Computed values

compound & space group & system & experiment & method & remark & result \\
\hline
Heusler TaNi$_2$Al & - & (110) slab, d$_{slab}$ = 8.4 Å & bulk TaNi2Al (Heusler, Fm-3m): band gap 0 eV (a metal, no gap) & r²SCAN+rVV10 & - & calculated energy band gap 0.0 eV \\
tetragonal SrPt$_4$Ge$_2$ & P4$_2$/mnm & neutral point defect V$_{Sr}$, 28-site supercell & - & TM & - & near-Fermi-level density of states (DOS, window half-width ≈ 0.4 eV) 0.395 states/eV per atom \\
tetragonal PtPd$_5$Ag$_4$ & P4/mmm & - & - & r2SCAN meta-GGA & - & cell volume per atom 16 Å^3/atom \\
tetragonal TiTa$_3$Co$_8$ & P$\bar{4}$m2 & - & - & DFT (PBEsol) & - & near-Fermi-level density of states (DOS, window half-width ≈ 0.4 eV) 1.398 states/eV per atom; spin polarization around the Fermi energy -11.25 %; maximum atom-resolved spin moment 0.348 Bohr magnetons \\
ZrVI6 & P-31m & - & - & PBEsol+DMFT & not the ground state & largest long-lived d-shell local moment in the paramagnetic state 3.003 Bohr magnetons; highest instantaneous on-site magnetic moment of the d electrons 3.146 Bohr magnetons \\
tetragonal ZrNi$_2$Cu & I4/mmm & neutral point defect Zr$_{Ni}$, 32-site supercell & - & SOGGA & - & near-Fermi-level density of states (DOS, window half-width ≈ 0.4 eV) 0.564 states/eV per atom \\
TaNb2AlB8 & P6/mmm & - & - & v2-sregTM & - & near-Fermi-level density of states (DOS, window half-width ≈ 0.4 eV) 0.250 states/eV per atom \\
Hg4SiGe3S4 & Cm & - & - & PET-OMAD-S (machine-learned potential) & - & arithmetic mean of the Voigt and Reuss shear moduli 12.14 GPa; Young's modulus (Voigt–Reuss–Hill average) 31.32 GPa; maximum phonon frequency at Γ (simulation cell) 342.8 cm^-1; ΔH$_{mix}$ relative to HgGeS (Pmn21) and HgSiS (Pmn21) -0.844 meV per atom; VRH Poisson's ratio 0.290; speed of sound (longitudinal, polycrystalline) 2.350 km/s \\
trigonal RbMgRhCl$_6$ & P312 & (11$\bar{2}$0) slab, d$_{slab}$ = 9.4 Å & - & HSE06 hybrid DFT & - & VBM depth below vacuum 7.8 eV \\
orthorhombic CoNiGe$_4$ & Fmmm & point defect Sn$_{Ge}$, 1 out of 16 & - & DFT-LDA & doubtful: it includes the strain energy of another functional's geometry & substitution energy 0.5 eV \\
tetragonal SrIr$_2$Ge$_2$ & I4/mmm & point defect Pt$_{Ir}$, 1 out of 10 & - & HISS & - & near-Fermi-level density of states (DOS, window half-width ≈ 0.4 eV) 0.204 states/eV per atom \\
TiAl3-type TaPd$_3$ & - & - & - & HSE12s & - & near-Fermi-level density of states (DOS, window half-width ≈ 0.4 eV) 0.289 states/eV per atom \\